Calculated properties

HSE06 on r²SCAN+rVV10 geometries predicts that Hf0.5Zr0.5O2, tetragonal, S.G. P42/nmc, N on 3.12% of anion sites, compensating O vacancies on 1.56% of O sites (epitaxial constraint: polar phase (001), biaxial strain 0%, orientation of lowest energy for this phase, 1 SQS, Hf16Zr16O61N2) (remark: not checked against measurements) has a highest filled level relative to the polar Pca21 film's (aligned at the anions) of 0.12 eV and a lowest empty level relative to the polar Pca21 film's (aligned at the anions) of 0.66 eV.

HSE06 on r²SCAN+rVV10 geometries predicts that antipolar orthorhombic (Pbca) Hf0.5Zr0.5O2 with Be on 3.12% of the cation sites and compensating vacancies on 1.56% of the O sites (clamped to the polar phase's (111) plane at 0% biaxial strain, in its own lowest orientation, one quasi-random Zr16Hf15BeO63 cell) (remark: not checked against measurements) has a highest filled level relative to the polar Pca21 film's (aligned at the anions) of -0.07 eV and a lowest empty level relative to the polar Pca21 film's (aligned at the anions) of 0.02 eV.